We ran r²SCAN+rVV10 on C20H16FeN6O10 in P-1 and found that its saturation magnetic polarisation Js is 0.095 T. We ran r²SCAN on CrNiRuAl in F-43m and found that its saturation magnetic polarisation Js is 0.69 T and its spin polarization of the density of states at the Fermi level is 100 %. When La6Co13In in I4/mcm is calculated with r²SCAN, the saturation magnetic polarisation Js is 0.63 T and the spin polarization of the density of states at the Fermi level is -24 %. When BaCaRh4 in F-43m is calculated with r²SCAN, the saturation magnetic polarisation Js is 0.11 T and the spin polarization of the density of states at the Fermi level is -36 %. We ran r²SCAN+U on Ba2Mo2F11 in P32 and found that its saturation magnetic polarisation Js is 0.24 T. When Rb2Pu2VSe6 in C2/m is calculated with r²SCAN+rVV10, the saturation magnetic polarisation Js is 0.38 T. We ran r²SCAN+U on LaAlNpO6 in P-31c and found that its saturation magnetic polarisation Js is 0.093 T. We ran r²SCAN+U on Cs2SrPuCl6 in Pmmn and found that its saturation magnetic polarisation Js is 0.19 T.